With r2SCAN, we obtain for orthorhombic MgB2O4 (magnesium metaborate) (Cccm, #66) (remark: doubtful) a hole eff. mass (directional harmonic avg.) of 1.126 m_0.
Calculations on Y3AlSb4 (R3m) with BLYP yield a hole eff. mass (directional harmonic avg.) of 0.237 m_0.
Calculations on MgHgS2 (R3m) with PBEsol yield a hole eff. mass (directional harmonic avg.) of 0.265 m_0, a G_Hill of 16.51 GPa, an E_VRH of 45.29 GPa, an elastic constant C11 of 88.89 GPa and an elastic constant C12 of 49.77 GPa.
With TASK, we obtain for trigonal In5GaP5As (P3m1, #156) a hole eff. mass (directional harmonic avg.) of 0.241 m_0.
With PBEsol, we obtain for Ta2RuNiSn2 (I-42d) a hole eff. mass (directional harmonic avg.) of 0.548 m_0, a G_Hill of 77.92 GPa, an E_VRH of 203.4 GPa, an elastic constant C11 of 281.0 GPa and an elastic constant C12 of 122.7 GPa.
Calculations on orthorhombic Bi4Se3O4 (Amm2, #38) with HLE16 (remark: doubtful) yield a hole eff. mass (directional harmonic avg.) of 0.585 m_0.
Calculations on orthorhombic BeCd2Zn2Te5 (Imm2, #44) with PBEsol yield a hole eff. mass (directional harmonic avg.) of 0.201 m_0, a G_Hill of 20.64 GPa, an E_VRH of 54.17 GPa, a Poisson's ratio (Voigt–Reuss–Hill average) of 0.312 and a longitudinal wave velocity of the polycrystalline aggregate of 3.628 km/s.
Calculations on triclinic ordered AgZnAl0.5In0.5Se3 (P1, #1) with HSE06 yield a hole eff. mass (directional harmonic avg.) of 0.850 m_0 and a mixing enthalpy with respect to Cm AgZnInSe3 and Cm AgZnAlSe3 of 1.432 meV/atom.
Calculations on rhombohedral LiLaS2 (R3m, #160) with LDA+SOC yield a hole eff. mass (directional harmonic avg.) of 0.846 m_0.
With LDA, we obtain for monoclinic ordered LaSe0.25S0.75At (Cm, #8) a hole eff. mass (directional harmonic avg.) of 0.634 m_0.
Calculations on monoclinic Zn2SnTeSe3 (Cm, #8) with r2SCAN yield a hole eff. mass (directional harmonic avg.) of 0.250 m_0, a frequency of the highest optical mode at Γ in the computed cell of 229.5 1/cm and a mixing enthalpy with respect to P-42m Zn2SnSe4 and P-42m Zn2SnTe4 of 11.06 meV/atom.
Calculations on monoclinic Rb2H2S (C2/c, #15) with r2SCAN (remark: doubtful) yield a hole eff. mass (directional harmonic avg.) of 3.171 m_0.
With LDA, we obtain for KCuTe (Cmcm) a hole eff. mass (directional harmonic avg.) of 0.633 m_0.
Calculations on monoclinic CaGeCl4 (C2/m, #12) with rVV10 yield a hole eff. mass (directional harmonic avg.) of 1.159 m_0, a G_Hill of 10.38 GPa, an E_VRH of 26.71 GPa and a Poisson's ratio (Voigt–Reuss–Hill average) of 0.286.
With r2SCAN, we obtain for tetragonal LuNbS4 (I4_1/a, #88) (remark: doubtful: two programs disagree under PBEsol) a hole eff. mass (directional harmonic avg.) of 0.968 m_0.
Calculations on ErAlO3 (R-3c) with r2SCAN yield a hole eff. mass (directional harmonic avg.) of 0.947 m_0 and a largest local magnetic moment (spin contribution) of 2.954 μ_B.
Calculations on monoclinic K2LaYTe4 (P2/m, #10) with TASK yield a hole eff. mass (directional harmonic avg.) of 0.523 m_0.
Calculations on cubic LiZrRuAs (F-43m, #216) with TASK yield a hole eff. mass (directional harmonic avg.) of 0.610 m_0.
With LDA, we obtain for trigonal Ca2MnO3 (P-3m1, #164) (remark: doubtful) a hole eff. mass (directional harmonic avg.) of 3.637 m_0.
With EV93, we obtain for rhombohedral RbSr2O6At (R-3, #148) (remark: doubtful) a hole eff. mass (directional harmonic avg.) of 3.144 m_0.
Calculations on trigonal PbH2CdO2Cl2 (P3m1, #156) with rev-vdW-DF2 yield a hole eff. mass (directional harmonic avg.) of 1.582 m_0.
With PBEsol, we obtain for tetragonal KCd2AlS4 (I-42m, #121) (remark: doubtful) a hole eff. mass (directional harmonic avg.) of 0.482 m_0.
Calculations on rhombohedral Cu3TaS3Te (R3m, #160) with LDA yield a hole eff. mass (directional harmonic avg.) of 0.540 m_0, a G_Hill of 30.94 GPa, an E_VRH of 77.00 GPa, an elastic constant C11 of 84.42 GPa and an elastic constant C12 of 24.96 GPa.
Calculations on monoclinic BaAuSi2P3 (P2_1/m, #11) with TASK yield a hole eff. mass (directional harmonic avg.) of 0.423 m_0.
With PBEsol, we obtain for orthorhombic SrSnSSe (Pmm2, #25) (remark: doubtful: the gap is so narrow that the bands may be inverted) a hole eff. mass (directional harmonic avg.) of 0.078 m_0.
With PBEsol, we obtain for NaAg2TlCl6 (R3) (remark: doubtful) a hole eff. mass (directional harmonic avg.) of 1.566 m_0.
Calculations on trigonal CaSn2S3 (P-3m1, #164) with PBEsol yield a hole eff. mass (directional harmonic avg.) of 0.180 m_0, a G_Hill of 33.61 GPa, an E_VRH of 85.31 GPa, an elastic constant C11 of 101.6 GPa and an elastic constant C12 of 33.15 GPa.
Calculations on hexagonal MgWN2 (P6_3mc, #186) with r2SCAN yield a hole eff. mass (directional harmonic avg.) of 0.590 m_0.
Calculations on monoclinic ordered Ga0.25Sc0.25Al0.5N (Cm, #8) with TASK yield a hole eff. mass (directional harmonic avg.) of 0.676 m_0.
With r2SCAN, we obtain for tetragonal ZnSc2SnN4 (I-4, #82) (remark: doubtful) a hole eff. mass (directional harmonic avg.) of 2.285 m_0.
With r2SCAN, we obtain for triclinic ordered ScTe0.5Se1.5 (P1, #1) (remark: doubtful: the gap is so narrow that the bands may be inverted) a hole eff. mass (directional harmonic avg.) of 0.393 m_0.
With PBEsol, we obtain for rhombohedral ZnAlAsSe (R3m, #160) a hole eff. mass (directional harmonic avg.) of 0.236 m_0, a G_Hill of 34.23 GPa, an E_VRH of 87.92 GPa, an elastic constant C11 of 120.5 GPa and an elastic constant C12 of 44.96 GPa.